With HSE06, we obtain for the Zr_Hf–C_O pair in monoclinic hafnium oxide (P2_1/c, no. 14) (charge +1, spin 1/2, on the O site with 3 Hf at a mean 2.08 Å, about C1 symmetry, nucleus: O with 1 C at 1.45 Å, 2 Hf at 2.21 Å and 1 Zr at 2.22 Å, 1.45 Å from the atom with the most spin) a N_p↑ − N_p↓ in the atom's PAW sphere of 0.045 electrons.

With HSE06, we obtain for the O_i–Hf_Zr pair in monoclinic zirconia (P2_1/c, no. 14) (charge +1, spin 1/2, about C1 symmetry, nucleus: O with 3 Zr at 2.07 to 2.15 Å and 1 O at 2.23 Å, 2.23 Å from the atom with the most spin) (remark: this charge is never the stable one) a N_p↑ − N_p↓ in the atom's PAW sphere of 0.156 electrons.